We ran MACE-MPA-0 (machine-learned potential) on ZrPt6Al [P4/mmm, tetragonal] and found that its C44 is 109.0 GPa, its Poisson's ratio (Voigt–Reuss–Hill average) is 0.335, its polycrystalline longitudinal elastic wave velocity v_l is 4.562 km s⁻¹, its transverse wave speed c_T in a polycrystalline solid is 2.272 km s⁻¹ and its Debye temperature Θ_D from the average sound velocity is 302.2 K.
When SrScAgS3 [Cmcm, orthorhombic] (lattice fixed to that of SrScAgSe3) is calculated with r2SCAN, the frequency of the lowest Γ-point optical mode (negative values denote imaginary frequencies) is -85.15 1/cm, the average high-frequency dielectric constant is 6.233 and the n_avg (long-wavelength limit, mean over directions) is 2.497.